Task: estimate the r2SCAN+rVV10, from the optical spectrum result for Ba3SbF4 (space group P4/mmm, #123).
Answer: intraband plasma frequency 2.93 eV

Q: What does r2SCAN+U give for NiK2F5 (space group P21/c, #14)?
A: The ΔH_f is -2.55 eV atom⁻¹.

Q: What does DFT (PBEsol) give for Au2Sb4Te3 (space group P-3m1, #164) (wavelength: 633, thickness: 10)?
A: The volume-normalized absorption cross-section of a small spherical particle in water, averaged over λ = 400–700 nm is 5.1 μm² per μm³, the volume-normalized absorption cross-section of a small spherical particle in water, averaged over λ = 700–1350 nm is 1.0 μm² per μm³ and the mean interband contribution to Im ε between 800 and 2500 nm is 104.6.

Task: estimate the HSE06 hybrid DFT result for CsCaLuCN2F4 (space group Pnma, #62).
Answer: theoretical band gap 5.30 eV

Task: estimate the isotropic Eliashberg theory in r2SCAN result for AlB2-type NbB2 (space group P6/mmm).
Answer: T_c obtained from the isotropic Eliashberg equations with the r²SCAN functional 12.4 K
As measured, it has a superconducting temperature of 5.2 K (conflicting reports).

Q: What does r2SCAN meta-GGA give for VTaH3 (space group Cmme, #67)?
A: The magnetic moment per atom is 0.00 μB per atom.

Task: estimate the r2SCAN+rVV10 result for Cs3BP2 (space group C2/c, #15).
Answer: theoretical smallest direct gap 2.11 eV

Q: What does HSE06 hybrid DFT give for Au3KCs2Sb2 (space group R-3m, #166)?
A: The theoretical band gap is 1.70 eV.